* low-density amorphous InGaZnO4 (5.53 g/cm³), O atom (neighbours Ga at 1.86 Å (which has 4 O), Zn at 1.93 Å (4 O), In at 2.05 Å (5 O)), sample 3, generated by quenching, no defect introduced, smeared by 1 eV, energy axis anchored to the peak position measured for ZnO: r2SCAN with half a core hole (remark: such values missed their lab check; a learned potential made the glass) O K-edge onset energy (σ = 0.25 Mb) 532.05 eV, intensity-weighted mean energy of the O K-edge absorption (528–548 eV) 539.07 eV, E_peak (O K-edge XAS, peak 1 of 2) 537.3 eV, O K-edge absorption peak energy (2nd of 2 peaks) 543.3 eV
* monoclinic HfO2 (space group P2_1/c), Y–H complex (Y_Hf–H_i), defect charge of 0: r2SCAN net Bader charge of one oxygen atom located 3.6 Å from the centre of the defect -1.30 e, net Bader charge of one hafnium atom located 4.0 Å from the centre of the defect 2.64 e, net Bader charge of one oxygen atom located 4.6 Å from the centre of the defect -1.35 e, net Bader charge of one oxygen atom located 5.1 Å from the centre of the defect -1.34 e
* clean p(2×2) Ge(100) with tilted (buckled) surface dimers and adsorbed SO2, not dissociated, surface concentration 0.78E14 cm-2: RPBE-D3//r2SCAN+rVV10 (remark: the same calculation in r2SCAN+rVV10 missed its lab check) adsorption energy (negative if bound) -0.95 eV
* Si dangling bond (two Si and one O back bonds) near the interface of Hf0.5Zr0.5O2 on Si(001) with a SiO2 interlayer, 0.5 Å into the Si from interface 4, the lower (001) face of Si against SiO2, total charge 0, reaction: Si• + H2 → Si-H + H: RPBE (remark: one path at one site in one model; the released atom ends up bonded, not free; the same calculation in HSE06 missed its lab check) EIS − E(DB⁰) − E(H2, gas) 0.08 eV, transition-state energy relative to the isolated neutral dangling bond and gas-phase H2 1.22 eV, EFS − E(DB⁰) − E(H2, gas) -0.04 eV, reaction energy referenced to isolated reactants, with the products fully separated 1.09 eV
* H-terminated Si0.5Ge0.5(100)-(2×1) surface with one H per dimer atom, etch step (*Ge)2SiF2 + HF(g) → (*Ge)SiF3 + *GeH (HF breaking the Si-Ge back bond; once the site has reacted with 1 HF), four-coordinate silicon site, initial bond distances 1.60 and 1.60 Å to fluorine, 2.37 and 2.37 Å to germanium, 1.22 nm² cell: transition-state theory on HSE06-D3(BJ)//r2SCAN+rVV10 (remark: r2SCAN+rVV10 missed its lab check on barriers; a lower path may exist; one random arrangement of the alloy) lg(r/s⁻¹) per free surface site at 25 °C, starting from the gas at a pressure of 1 Torr -18.1, lg(r/s⁻¹) per free surface site at 250 °C, starting from the gas at a pressure of 1 Torr -9.1, lg(r/s⁻¹) per free surface site at 600 °C, starting from the gas at a pressure of 1 Torr -4.2, log10 k (k in s⁻¹) at 25 °C, starting from the adsorbed state -12.2, log10 k (k in s⁻¹) at 250 °C, starting from the adsorbed state -1.8
* CH3CH(CH3)O/γ-TiAl(110) (Al-terminated), cell cross-section 1.37 nm^2: rev-vdW-DF2 (remark: the surface itself rearranges; at best metastable in rev-vdW-DF2; may be far too high, as forms that rebuild the surface were set aside) electron work function at a surface coverage of 8.8 nm⁻² 2.67 eV, average Bader charge per adsorbate at a coverage of 8.8 nm⁻² -0.96 e
* CdTe (space group F-43m), (111) intrinsic stacking fault, in-plane biaxial strain of +2% (positive = tensile): PBEsol on r2SCAN geometries (remark: not checked against measurements) planar fault energy 14.2 mJ/m²
* β-Si3N4(0001) with 6.0 OH and 6.0 NH per nm², carrying the product of O-H* + MoO2Br2 → O-MoO2Br* + HBr, H2 adsorbed, simulation cell cross-section 1.50 nm²: HSE06-D3(BJ)//r2SCAN+rVV10 (remark: not checked against measurements; the reference surface relaxed to a lower form; the slab has a lower form) energy of molecular adsorption, with negative values meaning bound -0.10 eV